Computed values

compound & space group & system & theory & remark & result \\
\hline
BaZn$_{2}$Sb & #99 & - & hybrid DFT (HSE06) & - & density of states within about 0.2 eV of the Fermi level 0.453 states/eV per atom; mean Fermi velocity 4.611 10⁵ m/s \\
HfTa2C2 & Immm & - & hybrid DFT (HSE06) & - & lowest optical phonon at the zone centre (negative if imaginary) 123.1 cm⁻¹ \\
CsI$_{2}$ & #12 & under +6.75% shear between [010] and [100] & DFT (r2SCAN) & - & lowest optical phonon at the zone centre (negative if imaginary) 13.41 cm⁻¹; mean electronic relative permittivity 4.059; long-wavelength refractive index (mean over directions) 2.015 \\
Ga$_{5}$P$_{2}$As$_{2}$Sb & #160 & (10$\bar{1}$0) in-plane biaxial strain of +1% & PET-OMAD-S (machine-learned potential) & without LO-TO splitting & top optical phonon 345 cm-1 \\
MgCu$_{2}$In & #123 & - & DFT (PBEsol) & - & density of states within about 0.2 eV of the Fermi level 0.277 states/eV per atom; mean Fermi velocity 10.24 10⁵ m/s; shear modulus (Hill average) 33.55 GPa; Young's modulus (Hill average) 89.60 GPa; elastic constant C11 163.1 GPa; elastic constant C12 26.89 GPa \\
InGa$_{3}$AlN$_{5}$ & #160 & (0001) in-plane biaxial strain of -0.8% & hybrid DFT (HSE06) & - & volume 12 Å³/atom \\
CuPdIn & #12 & keeping the PtPdIn lattice & AM05 & - & density of states within about 0.2 eV of the Fermi level 0.401 states/eV per atom \\
Ni$_{2}$Co$_{3}$Pd & #187 & (11$\bar{2}$0) in-plane biaxial strain of -0.5% & DFT (r2SCAN) & - & density of states within about 0.2 eV of the Fermi level 0.935 states/eV per atom; spin polarisation near the Fermi level -70.30 %; largest spin moment on one atom 2.034 μB; energy relative to the unstrained cell 0.556 meV/atom; mean in-plane stress, positive in tension -1.615 GPa \\
MoNi$_{2}$P$_{2}$ & #164 & - & DFT (PBEsol) & - & volume 13 Å³/atom \\
SbBiTeSe$_{2}$ & #8 & - & r2SCAN+rVV10 & - & volume 30 Å³/atom \\
PdO$_{2}$ & #166 & - & r2SCAN+D3(BJ) & - & lowest optical phonon at the zone centre (negative if imaginary) 510.3 cm⁻¹ \\
MgCuP & #129 & - & MACE-MPA-0 (machine-learned potential) & - & volume 15 Å³/atom \\
TaNbAsN & #7 & - & DFT (PBEsol) & - & density of states within about 0.2 eV of the Fermi level 0.238 states/eV per atom \\
Ti$_{4}$MoWC$_{4}$ & #6 & biaxially strained by +1.5% in the (001) plane, cell otherwise fixed & PET-MAD-S 1.6 (machine-learned potential) & - & energy relative to the unstrained cell 8.204 meV/atom; mean in-plane stress, positive in tension 7.159 GPa \\
Ag$_{2}$InGaO$_{4}$ & #187 & - & DFT (PBEsol) & - & bulk modulus 136 GPa \\
Zr$_{3}$IrZnNiAl$_{3}$ & #174 & - & TPSS & - & energy of formation -0.7 eV/atom \\
IrSnTe$_{4}$ & #12 & uniaxial strain ε = +3% along [001] & hybrid DFT (HSE06) & - & theoretical band gap 0.0 eV \\
HfPd$_{2}$O$_{6}$ & #162 & - & MACE-MPA-0 (machine-learned potential) & without LO-TO splitting & top optical phonon 682 cm-1 \\
GdAgO & #129 & - & HISS & - & transverse speed of sound in a polycrystal 1.920 km/s; elastic Debye temperature 237.8 K \\
RbCaSbI$_{6}$ & #149 & (0001) in-plane biaxial strain of -0.75% & DFT (PBEsol) & - & volume 47 Å³/atom \\
Sc$_{2}$AsTe & #194 & biaxially strained by -3% in the (0001) plane, cell otherwise fixed & DFT (PBEsol) & without LO-TO splitting & top optical phonon 290 cm-1 \\
CaScCu2Pb2 & P-3m1 & +0.5% biaxial strain in the (0001) plane & DFT (PBEsol) & - & volume 21 Å³/atom \\
Cu$_{2}$SiSe$_{2}$Te & #44 & - & hybrid DFT (HSE06) & doubtful: it includes the strain energy of another functional's geometry & energy of formation -0.4 eV/atom \\
IrPdCuGa & #216 & (001) in-plane biaxial strain of +2% & DFT (PBEsol) & - & density of states within about 0.2 eV of the Fermi level 0.348 states/eV per atom; mean Fermi velocity 5.769 10⁵ m/s; energy relative to the unstrained cell 6.208 meV/atom; mean in-plane stress, positive in tension 3.947 GPa \\
BaAg$_{2}$SnS$_{2}$Te$_{2}$ & #5 & - & DFT (r2SCAN) & - & energy of formation -0.8 eV/atom \\
Cs$_{2}$LiInI$_{4}$ & #10 & - & DFT (r2SCAN) & - & mean electron mass 0.57 m_e \\
Al$_{4}$GaNPAs$_{3}$ & #8 & - & DFT (r2SCAN) & - & mean distance from Ga to its nearest neighbour 2.191 Å; mean distance from Al to its nearest neighbour 2.122 Å \\
Y$_{2}$PtAu & #225 & - & mBEEF & - & energy of formation -1.2 eV/atom \\
Mg$_{3}$CdTeS$_{3}$ & #160 & - & DFT (PBEsol) & - & volume 25 Å³/atom \\
TiPtZn & #99 & - & DFT (PBEsol) & - & bulk modulus 165 GPa \\
Be3Zn3S5Se & P3m1 & -2% biaxial strain in the (0001) plane & hybrid DFT (HSE06) & - & theoretical band gap 2.7 eV \\
HgZn$_{4}$Te$_{3}$S$_{2}$ & #1 & - & DFT (PBEsol) & - & mean distance from Te to its 4 nearest neighbours 2.661 Å \\